Within PBE0-D3(BJ)//ωB97X-D3(BJ), the gas-phase protolysis TaHCl4 + H2 → TaH2Cl3 + HCl (remark: the same calculation in ωB97M-V missed its lab check on activation energies; the saddle lies below the separated products) is found to have an activation enthalpy at 298 K (from separated reactants, singlet path) of 126.6 kJ/mol.

Within LAK on r2SCAN geometries, an O atom (bonded to 2 Ga and 2 Zn; to 2 Ga and 1 Zn without the defect; 3.05 Å from the defect) at an O vacancy holding one H (charge +1; as H on metal; the missing O was bonded to 2 Ga and 1 Zn; nearest metals Ga at 1.6 Å, Ga at 2.0 Å, Zn at 2.5 Å, Zn at 3.1 Å and Zn at 3.3 Å) in amorphous GaZnO_x (Ga/Zn = 1/1) (remark: such values missed their lab check; a learned potential made the glass) is found to have a quadrupole coupling C_Q of ¹⁷O of 3.05 MHz.

Within G0W0@ωB97X-D3(BJ)//ωB97X-D3(BJ), gaseous Mo(NtBu)F (name: (tert-butylimido)fluoromolybdenum) (remark: not checked against measurements) is found to have a binding energy of occupied level 19 (counted from the highest, with levels of like energy grouped) of 27.0 eV and a binding energy of occupied level 20 (counted from the highest, with levels of like energy grouped) of 34.2 eV.

Within harmonic transition-state theory on optB88-vdW//rev-vdW-DF2, the reaction Co(CH$_{2}$CHCH$_{2}$)(CO)$_{3}$* → Co(CH$_{2}$CHCH$_{2}$)(CO)$_{2}$* + CO* on Co/Si-terminated CoSi(100) precovered with 15.4 H per nm² (lateral cell area: 1.56 nm²) (remark: the same calculation in rev-vdW-DF2 missed its lab check on clean surfaces' barriers; an adsorbed state may be short-lived; may be too fast, as any rise to the separated fragments isn't counted) is found to have a log10 of the forward rate constant in s⁻¹ (200 °C) of 10.4, a log10 of the forward rate constant in s⁻¹ (300 °C) of 11.0 and a log10 of the forward rate constant in s⁻¹ (400 °C) of 11.4.

Within DD-RSH-CAM, H incorporated on the Sb sublattice in Al$_{8}$SbAs$_{7}$ in F-43m, no. 216 (chemically ordered alloy) (remark: a charge may not be stable; a further charge may be stable) is found to have a lowest stable charge of -2 e.

Within rev-vdW-DF2, CH3CNC(CH2)CH2 adsorbed on θ-CuAl2(101) (Al/Cu-terminated) is found to have a shortest bond from adsorbate C to surface Al of 2.03 Å, a shortest bond from adsorbate N to surface Al of 2.00 Å, a shortest bond from adsorbate N to surface Cu of 2.19 Å, a shortest bond from adsorbate C to surface Cu of 2.21 Å, a longest C-C bond length within the adsorbate of 1.50 Å and a longest C-N bond length within the adsorbate of 1.46 Å.

a regular As-As bond with added 2 F near the interface of Al2O3 on As-terminated GaAs(001) (1.0 Å into the GaAs from interface 1, the upper As-terminated (001) face of GaAs against Al2O3) was studied in HSE (remark: one site in one model; a metastable level; the passivant doesn't stay bonded at the defect; the defect moves or rebonds away from this site; this method missed its lab check), where its transition level above valence band of GaAs (0/-1) equals 0.51 eV.

Within r2SCAN+rVV10, a free-standing Hf$_{0.5}$Zr$_{0.5}$O$_{2}$ slab (parent phase: polar orthorhombic Pca21, orientation: (011), cation layers: 8) (-3% in-plane biaxial strain, no adsorbates, polar axis along [001], Hf and Zr on alternating planes) (remark: not checked against measurements) is found to have an energy of the equally strained crystal that it was cut from relative to the bulk monoclinic (P21/c) phase without strain of 115.3 meV per cation.